Computed values

[DFT-PBEsol] Ca2 O6 Rh1 Zn1 [C2/m], at 10 GPa: spin polarization around the Fermi energy = -9.73 %
[DFT-HSE06] Co1 Cu1 Ir1 W1 [F-43m]: spin polarization around the Fermi energy = 70.84 %
[DFT-r2SCAN] Cr4 Ga1 Mg1 [P4/nmm] (remark: not the ground state; doubtful): spin polarization around the Fermi energy = -0.69 %, maximum local spin moment = 2.965 μ_B, ν (Hill average) = 0.185, longitudinal sound speed in the polycrystalline material = 6.021 km/s, transverse sound velocity vt of the polycrystalline aggregate = 3.742 km/s, θD from elastic constants = 510.4 K
[DFT-r2SCAN] Fe1 Hf3 Ir2 [P4/mmm], +2.4% biaxial strain in the (001) plane, other dimensions held: spin polarization around the Fermi energy = 7.31 %, maximum local spin moment = 1.882 μ_B, energy relative to the unstrained structure = 25.15 meV/atom, direction-averaged in-plane stress σip (positive for tension) = 9.350 GPa